Computed values

SiO<sub>2</sub>/Si(001) (model 3), Si atom (bonded to 4 O at 1.60 to 1.63 Å; 1.1 Å into the amorphous SiO2 from the interface) in a stack by HSE06 (remark: one small model of the interface) => q<sub>IAO</sub>(Si) in the ground state 1.83 e
HfO<sub>2</sub>/SiO<sub>2</sub> (IL)/Si(110), Si atom (bonded to 1 H at 1.49 Å and 3 Si at 2.33 to 2.35 Å; 0.7 Å into the Si from the Si/SiO2 interface at the channel's upper face) in a stack by HSE06 (remark: one small model of the interface) => q<sub>IAO</sub>(Si) in the ground state 0.01 e